r2SCAN + SOC predicts that valence-band holes in orthorhombic Y3Pd2Si3 (No. 63) (remark: The undoped crystal's own electrons and holes change the coefficient by 10 μV/K or more up to 10²¹ per cm³ at 300 K, up to 10²¹ at 600 K and up to 10²¹ at 900 K, and the second set's often at heavier doping and lower temperature too. Those values hang on the overlap, and on giving electrons and holes the same relaxation time. HSE06 gives these bands no gap) has a thermoelectric power (TEP) at 900 K with doping of 1e+18 per cubic centimetre of 14 μV K⁻¹, a thermoelectric power (TEP) at 900 K with doping of 1e+19 per cubic centimetre of 14 μV K⁻¹, a thermoelectric power (TEP) at 900 K with doping of 1e+20 per cubic centimetre of 14 μV K⁻¹ and a thermoelectric power (TEP) at 900 K with doping of 1e+21 per cubic centimetre of 15 μV K⁻¹.

HSE06 + SOC gives holes in MgBeSe2 (I-42d) a thermoelectric power (TEP) at 900 K with doping of 1e+18 per cubic centimetre of 706 μV K⁻¹, a thermoelectric power (TEP) at 900 K with doping of 1e+19 per cubic centimetre of 508 μV K⁻¹, a thermoelectric power (TEP) at 900 K with doping of 1e+20 per cubic centimetre of 314 μV K⁻¹ and a thermoelectric power (TEP) at 900 K with doping of 1e+21 per cubic centimetre of 144 μV K⁻¹.

r2SCAN + SOC gives valence-band holes in tetragonal cadmium silicon diphosphide (No. 122) a thermoelectric power (TEP) at 900 K with doping of 1e+18 per cubic centimetre of 734 μV K⁻¹, a thermoelectric power (TEP) at 900 K with doping of 1e+19 per cubic centimetre of 537 μV K⁻¹, a thermoelectric power (TEP) at 900 K with doping of 1e+20 per cubic centimetre of 344 μV K⁻¹ and a thermoelectric power (TEP) at 900 K with doping of 1e+21 per cubic centimetre of 168 μV K⁻¹.

HSE06 + SOC predicts that mobile electrons in monoclinic AgHgAsS3 (No. 9) has a thermoelectric power (TEP) at 900 K with doping of 1e+18 per cubic centimetre of -576 μV K⁻¹, a thermoelectric power (TEP) at 900 K with doping of 1e+19 per cubic centimetre of -378 μV K⁻¹, a thermoelectric power (TEP) at 900 K with doping of 1e+20 per cubic centimetre of -191 μV K⁻¹ and a thermoelectric power (TEP) at 900 K with doping of 1e+21 per cubic centimetre of -76 μV K⁻¹.

r2SCAN + SOC predicts that mobile electrons in monoclinic AgRhS2 (No. 11) (remark: The undoped crystal's own electrons and holes change the coefficient by 10 μV/K or more up to 10¹⁸ per cm³ at 900 K, and the second set's often at heavier doping and lower temperature too. Those values hang on the gap, and on giving electrons and holes the same relaxation time. r2SCAN usually makes a gap too narrow. HSE06 gives these bands a gap of 1.62 eV) has a thermoelectric power (TEP) at 900 K with doping of 1e+18 per cubic centimetre of -449 μV K⁻¹, a thermoelectric power (TEP) at 900 K with doping of 1e+19 per cubic centimetre of -446 μV K⁻¹, a thermoelectric power (TEP) at 900 K with doping of 1e+20 per cubic centimetre of -263 μV K⁻¹ and a thermoelectric power (TEP) at 900 K with doping of 1e+21 per cubic centimetre of -106 μV K⁻¹.

r2SCAN + SOC gives holes in Ba2AuAs (Fm-3m) (remark: The undoped crystal's own electrons and holes change the coefficient by 10 μV/K or more up to 10¹⁸ per cm³ at 600 K and up to 10¹⁹ at 900 K, and the second set's often at heavier doping and lower temperature too. Those values hang on the gap, and on giving electrons and holes the same relaxation time. r2SCAN usually makes a gap too narrow. HSE06 gives these bands a gap of 0.86 eV) a thermoelectric power (TEP) at 900 K with doping of 1e+18 per cubic centimetre of 28 μV K⁻¹, a thermoelectric power (TEP) at 900 K with doping of 1e+19 per cubic centimetre of 480 μV K⁻¹, a thermoelectric power (TEP) at 900 K with doping of 1e+20 per cubic centimetre of 336 μV K⁻¹ and a thermoelectric power (TEP) at 900 K with doping of 1e+21 per cubic centimetre of 155 μV K⁻¹.

HSE06 + SOC gives electrons in SrLaAlO4 (I4mm) a thermoelectric power (TEP) at 900 K with doping of 1e+18 per cubic centimetre of -572 μV K⁻¹, a thermoelectric power (TEP) at 900 K with doping of 1e+19 per cubic centimetre of -374 μV K⁻¹, a thermoelectric power (TEP) at 900 K with doping of 1e+20 per cubic centimetre of -187 μV K⁻¹ and a thermoelectric power (TEP) at 900 K with doping of 1e+21 per cubic centimetre of -58 μV K⁻¹.

r2SCAN + SOC gives valence-band holes in trigonal TlAs2O6 (No. 162) a thermoelectric power (TEP) at 900 K with doping of 1e+18 per cubic centimetre of 784 μV K⁻¹, a thermoelectric power (TEP) at 900 K with doping of 1e+19 per cubic centimetre of 587 μV K⁻¹, a thermoelectric power (TEP) at 900 K with doping of 1e+20 per cubic centimetre of 388 μV K⁻¹ and a thermoelectric power (TEP) at 900 K with doping of 1e+21 per cubic centimetre of 188 μV K⁻¹.

r2SCAN + SOC gives valence-band holes in triclinic ZnIn3AsSe4 (No. 1) a thermoelectric power (TEP) at 900 K with doping of 1e+18 per cubic centimetre of 676 μV K⁻¹, a thermoelectric power (TEP) at 900 K with doping of 1e+19 per cubic centimetre of 480 μV K⁻¹, a thermoelectric power (TEP) at 900 K with doping of 1e+20 per cubic centimetre of 288 μV K⁻¹ and a thermoelectric power (TEP) at 900 K with doping of 1e+21 per cubic centimetre of 127 μV K⁻¹.

HSE06 + SOC gives mobile electrons in monoclinic SrAlSiN3 (No. 4) a thermoelectric power (TEP) at 900 K with doping of 1e+18 per cubic centimetre of -749 μV K⁻¹, a thermoelectric power (TEP) at 900 K with doping of 1e+19 per cubic centimetre of -551 μV K⁻¹, a thermoelectric power (TEP) at 900 K with doping of 1e+20 per cubic centimetre of -355 μV K⁻¹ and a thermoelectric power (TEP) at 900 K with doping of 1e+21 per cubic centimetre of -176 μV K⁻¹.

HSE06 + SOC predicts that valence-band holes in monoclinic Ag2CdSiTeS3 (No. 8) has a thermoelectric power (TEP) at 900 K with doping of 1e+18 per cubic centimetre of 704 μV K⁻¹, a thermoelectric power (TEP) at 900 K with doping of 1e+19 per cubic centimetre of 506 μV K⁻¹, a thermoelectric power (TEP) at 900 K with doping of 1e+20 per cubic centimetre of 309 μV K⁻¹ and a thermoelectric power (TEP) at 900 K with doping of 1e+21 per cubic centimetre of 122 μV K⁻¹.

HSE06 + SOC gives mobile electrons in triclinic BiGeF5 (No. 1) a thermoelectric power (TEP) at 900 K with doping of 1e+18 per cubic centimetre of -733 μV K⁻¹, a thermoelectric power (TEP) at 900 K with doping of 1e+19 per cubic centimetre of -534 μV K⁻¹, a thermoelectric power (TEP) at 900 K with doping of 1e+20 per cubic centimetre of -336 μV K⁻¹ and a thermoelectric power (TEP) at 900 K with doping of 1e+21 per cubic centimetre of -141 μV K⁻¹.

r2SCAN + SOC predicts that mobile electrons in monoclinic BaAl4O7 (No. 15) has a thermoelectric power (TEP) at 900 K with doping of 1e+18 per cubic centimetre of -530 μV K⁻¹, a thermoelectric power (TEP) at 900 K with doping of 1e+19 per cubic centimetre of -333 μV K⁻¹ and a thermoelectric power (TEP) at 900 K with doping of 1e+20 per cubic centimetre of -152 μV K⁻¹.

r2SCAN + SOC gives valence-band holes in rhombohedral CaMgP2Se6 (No. 146) a thermoelectric power (TEP) at 900 K with doping of 1e+18 per cubic centimetre of 784 μV K⁻¹, a thermoelectric power (TEP) at 900 K with doping of 1e+19 per cubic centimetre of 586 μV K⁻¹, a thermoelectric power (TEP) at 900 K with doping of 1e+20 per cubic centimetre of 388 μV K⁻¹ and a thermoelectric power (TEP) at 900 K with doping of 1e+21 per cubic centimetre of 197 μV K⁻¹.

r2SCAN + SOC predicts that valence-band holes in orthorhombic Hg3CdTe4 (No. 31) (remark: The undoped crystal's own electrons and holes change the coefficient by 10 μV/K or more up to 10¹⁹ per cm³ at 300 K, up to 10¹⁹ at 600 K and up to 10²⁰ at 900 K, and the second set's often at heavier doping and lower temperature too. Those values, of which some even have their sign reversed, hang on the gap, and on giving electrons and holes the same relaxation time. r2SCAN can close a real gap) has a thermoelectric power (TEP) at 900 K with doping of 1e+18 per cubic centimetre of -66 μV K⁻¹, a thermoelectric power (TEP) at 900 K with doping of 1e+19 per cubic centimetre of -16 μV K⁻¹, a thermoelectric power (TEP) at 900 K with doping of 1e+20 per cubic centimetre of 176 μV K⁻¹ and a thermoelectric power (TEP) at 900 K with doping of 1e+21 per cubic centimetre of 72 μV K⁻¹.

r2SCAN + SOC gives holes in Ca4Al2Si2O11 (C2) a thermoelectric power (TEP) at 900 K with doping of 1e+18 per cubic centimetre of 848 μV K⁻¹, a thermoelectric power (TEP) at 900 K with doping of 1e+19 per cubic centimetre of 650 μV K⁻¹, a thermoelectric power (TEP) at 900 K with doping of 1e+20 per cubic centimetre of 451 μV K⁻¹ and a thermoelectric power (TEP) at 900 K with doping of 1e+21 per cubic centimetre of 250 μV K⁻¹.

HSE06 + SOC gives holes in NaGeTaO5 (C2/c) (remark: The holes are so heavy that they may hop rather than move in bands, which the calculation assumes) a thermoelectric power (TEP) at 900 K with doping of 1e+18 per cubic centimetre of 856 μV K⁻¹, a thermoelectric power (TEP) at 900 K with doping of 1e+19 per cubic centimetre of 657 μV K⁻¹, a thermoelectric power (TEP) at 900 K with doping of 1e+20 per cubic centimetre of 459 μV K⁻¹ and a thermoelectric power (TEP) at 900 K with doping of 1e+21 per cubic centimetre of 261 μV K⁻¹.

r2SCAN + SOC predicts that mobile electrons in monoclinic AgZnGaSe3 (No. 8) (remark: The undoped crystal's own electrons and holes change the coefficient by 10 μV/K or more up to 10¹⁸ per cm³ at 900 K, and the second set's often at heavier doping and lower temperature too. Those values hang on the gap, and on giving electrons and holes the same relaxation time. r2SCAN usually makes a gap too narrow. HSE06 gives these bands a gap of 1.14 eV) has a thermoelectric power (TEP) at 900 K with doping of 1e+18 per cubic centimetre of -262 μV K⁻¹, a thermoelectric power (TEP) at 900 K with doping of 1e+19 per cubic centimetre of -184 μV K⁻¹ and a thermoelectric power (TEP) at 900 K with doping of 1e+20 per cubic centimetre of -76 μV K⁻¹.

HSE06 + SOC predicts that mobile electrons in monoclinic AgGeNbO5 (No. 15) has a thermoelectric power (TEP) at 900 K with doping of 1e+18 per cubic centimetre of -722 μV K⁻¹, a thermoelectric power (TEP) at 900 K with doping of 1e+19 per cubic centimetre of -524 μV K⁻¹, a thermoelectric power (TEP) at 900 K with doping of 1e+20 per cubic centimetre of -330 μV K⁻¹ and a thermoelectric power (TEP) at 900 K with doping of 1e+21 per cubic centimetre of -156 μV K⁻¹.

r2SCAN + SOC predicts that mobile electrons in trigonal SrZrWO6 (No. 163) (remark: The electrons are so heavy that they may hop rather than move in bands, which the calculation assumes) has a thermoelectric power (TEP) at 900 K with doping of 1e+18 per cubic centimetre of -832 μV K⁻¹, a thermoelectric power (TEP) at 900 K with doping of 1e+19 per cubic centimetre of -634 μV K⁻¹, a thermoelectric power (TEP) at 900 K with doping of 1e+20 per cubic centimetre of -435 μV K⁻¹ and a thermoelectric power (TEP) at 900 K with doping of 1e+21 per cubic centimetre of -238 μV K⁻¹.

HSE06 + SOC gives mobile electrons in monoclinic Y3SbO3 (No. 12) a thermoelectric power (TEP) at 900 K with doping of 1e+18 per cubic centimetre of 429 μV K⁻¹, a thermoelectric power (TEP) at 900 K with doping of 1e+19 per cubic centimetre of -408 μV K⁻¹, a thermoelectric power (TEP) at 900 K with doping of 1e+20 per cubic centimetre of -378 μV K⁻¹ and a thermoelectric power (TEP) at 900 K with doping of 1e+21 per cubic centimetre of -176 μV K⁻¹.

HSE06 + SOC predicts that mobile electrons in triclinic C6H12MgO14P2 (No. 2) has a thermoelectric power (TEP) at 900 K with doping of 1e+18 per cubic centimetre of -739 μV K⁻¹, a thermoelectric power (TEP) at 900 K with doping of 1e+19 per cubic centimetre of -541 μV K⁻¹, a thermoelectric power (TEP) at 900 K with doping of 1e+20 per cubic centimetre of -342 μV K⁻¹ and a thermoelectric power (TEP) at 900 K with doping of 1e+21 per cubic centimetre of -136 μV K⁻¹.

HSE06 + SOC gives valence-band holes in tetragonal Mg4CdS5 (No. 119) a thermoelectric power (TEP) at 900 K with doping of 1e+18 per cubic centimetre of 771 μV K⁻¹, a thermoelectric power (TEP) at 900 K with doping of 1e+19 per cubic centimetre of 572 μV K⁻¹, a thermoelectric power (TEP) at 900 K with doping of 1e+20 per cubic centimetre of 374 μV K⁻¹ and a thermoelectric power (TEP) at 900 K with doping of 1e+21 per cubic centimetre of 178 μV K⁻¹.

r2SCAN + SOC predicts that electrons in Ca3Al3NbSi2O14 (P321) has a thermoelectric power (TEP) at 900 K with doping of 1e+18 per cubic centimetre of -802 μV K⁻¹, a thermoelectric power (TEP) at 900 K with doping of 1e+19 per cubic centimetre of -604 μV K⁻¹, a thermoelectric power (TEP) at 900 K with doping of 1e+20 per cubic centimetre of -405 μV K⁻¹ and a thermoelectric power (TEP) at 900 K with doping of 1e+21 per cubic centimetre of -204 μV K⁻¹.